orthorhombic Ta₅Au (space group No. 65), (100) face, 3.4 Å thick film; HISS (remark: doubtful); near-Fermi-level density of states (DOS, window half-width ≈ 0.2 eV): 0.676 states/eV per atom
Hf5VRu4 (space group P4/mmm), (110) surface, 4.5 Å film; HSE06 (remark: not the ground state; doubtful); calculated bandgap energy: 0.00 eV
Cs3RbPb4Br12 (space group Im-3m); PBEsol; hole effective mass mh* harmonically averaged over directions: 0.134 mₑ
Ag7Cu2 (space group P-3m1), (10-10) surface, 9.8 Å film; HSE06; calculated bandgap energy: 0.00 eV
orthorhombic BaZn₂Al₅ (space group No. 71); PBEsol; near-Fermi-level density of states (DOS, window half-width ≈ 0.2 eV): 0.290 states/eV per atom
tetragonal Y₂Sc₂O (space group No. 123), neutral v_{Sc} defect (14-fold site), simulation box of 30 atoms; HISS; near-Fermi-level density of states (DOS, window half-width ≈ 0.4 eV): 0.753 states/eV per atom
trigonal Ta₄W₅ (space group No. 164), (10-10) face, 3.9 Å thick film; PBEsol; surface energy γ: 3.52 J/m^2
hexagonal Mn₃Fe₃Ge₂ (space group No. 187), neutral Mn_{Fe} defect, simulation box of 24 atoms; HSE06; near-Fermi-level density of states (DOS, window half-width ≈ 0.4 eV): 0.334 states/eV per atom; spin polarization around the Fermi energy: -19.45 %; net μ_spin per cell: 60.42 Bohr magnetons; highest spin moment of any atom: 3.892 Bohr magnetons